Computed values

When the trigonal GaAlP2 (11-20) surface (space group P3m1, no. 156) (9.6 Å thick) is calculated with LDA (remark: doubtful: it includes the strain energy of another functional's geometry), the specific surface energy is 0.99 J/m^2.